{"compound": "Mg₄LaCd", "space_group": "P4/mmm, tetragonal", "method": "HSE", "remark": "doubtful", "density of states within about 0.2 eV of the Fermi level [states/eV per atom]": 0.409}
{"compound": "Mo₃V", "space_group": "Cmcm, orthorhombic", "method": "AM05", "density of states within about 0.2 eV of the Fermi level [states/eV per atom]": 0.555}
{"compound": "AuBiOSe", "space_group": "Cmme", "system": "on the lattice of AuBiOS", "method": "GGA-PBEsol", "density of states within about 0.2 eV of the Fermi level [states/eV per atom]": 0.047}
{"compound": "Zr2VAuN", "space_group": "P4/mmm", "method": "GGA-PBEsol", "density of states within about 0.2 eV of the Fermi level [states/eV per atom]": 0.765, "shear modulus (Hill average) [GPa]": 82.50, "Young's modulus (Hill average) [GPa]": 216.4, "elastic constant C11 [GPa]": 326.5, "elastic constant C12 [GPa]": 102.0, "elastic constant C13 [GPa]": 119.8}